When W$_5$Mo$_2$ in No. 12 is calculated with PET-OMat-S (machine-learned potential), the bulk modulus is 281 GPa.

We ran PBEsol on Li2Ga2Se3S in Cm and found that its bulk modulus is 39 GPa.

We ran Stillinger-Weber (force field) on Cd$_4$TeSe$_3$ in No. 215 and found that its bulk modulus is 51 GPa.

When W$_3$MoSi$_8$ in No. 65 is calculated with MACE-MPA-0 (machine-learned potential), the bulk modulus is 294 GPa.

We ran PBEsol on TiCuAl4 in I4/mmm and found that its bulk modulus is 83 GPa.

We ran MACE-MPA-0 (machine-learned potential) on LaLuTaAsO$_8$ in No. 8 and found that its bulk modulus is 157 GPa.

We ran MACE-MPA-0+D3(BJ) (machine-learned potential) on Rb$_2$ZnNiCl$_6$ in No. 164 and found that its bulk modulus is 20 GPa.

When ScInGe$_2$O$_7$ in No. 5 is calculated with PBE, the bulk modulus is 134 GPa.

We ran MACE-MPA-0 (machine-learned potential) on MnFeCo$_2$ in No. 44 and found that its bulk modulus is 143 GPa.

When zinc-blende GaAs in F-43m is calculated with PET-OMat-S (machine-learned potential), the bulk modulus is 59 GPa. As measured, it has a bulk modulus of 75 GPa (cubic).

When La$_2$Ni$_2$Ga$_3$Al in No. 65 is calculated with PBE, the bulk modulus is 83 GPa.

When K$_2$Y$_2$SO$_3$ in No. 6 is calculated with MACE-MPA-0 (machine-learned potential), the bulk modulus is 56 GPa.

When Hf$_2$TiNb$_3$N$_6$ in No. 156 is calculated with PET-MAD-S 1.6 (machine-learned potential), the bulk modulus is 250 GPa.

When RuRh$_2$Al$_3$ in No. 164 is calculated with MACE-MPA-0 (machine-learned potential), the bulk modulus is 210 GPa.

When Ca$_6$SnGeO$_2$ in No. 123 is calculated with PBEsol, the bulk modulus is 62 GPa.

When In$_2$GaAlSb$_2$As$_2$ in No. 25 is calculated with LDA, the bulk modulus is 57 GPa.

When Ca$_3$CoTiO$_6$ in No. 167 is calculated with rigid-ion Morse (force field), the bulk modulus is 113 GPa.

We ran EAM (force field) on TaWMo$_2$ in No. 10 and found that its bulk modulus is 261 GPa.

We ran PET-OMat-S+D3(BJ) (machine-learned potential) on Al$_2$AsSb in No. 160 and found that its bulk modulus is 61 GPa.

When Ti$_2$HfCN$_2$ in No. 164 is calculated with MACE-MPA-0 (machine-learned potential), the bulk modulus is 260 GPa.

We ran PET-MAD-S 1.6 (machine-learned potential) on BaRh$_2$AsP in No. 107 and found that its bulk modulus is 75 GPa.

When AlIn$_2$Ga$_3$Sb$_6$ in No. 157 is calculated with PBEsol, the bulk modulus is 48 GPa.

We ran SevenNet-0 (machine-learned potential) on Co$_2$Cu in No. 164 and found that its bulk modulus is 166 GPa.

We ran revPBE on K4AgAuAs2 in C2/m and found that its bulk modulus is 19 GPa.